Computed values

Task: estimate the r2SCAN+rVV10 result for the reaction O-H* + InMe3 → O-InMe2* + CH4 (first ligand exchange) on hydroxylated α-Al2O3(0001), with 15.3 bridging OH per nm² (1.37 nm² cell).
Answer: length of the new In-O bond in the product 2.07 Å

Task: estimate the r2SCAN+rVV10 result for the reaction O-H* + InEt3 → O-InEt2* + C2H6 (first ligand exchange) on hydroxylated rutile SnO2(110) at terminal and bridging OH coverages of 4.7 and 4.7 per nm² (in-plane supercell area 1.29 nm²) (remark: other bonds change too; sensitive to the slab's thickness).
Answer: length of the new In-O bond in the product 2.19 Å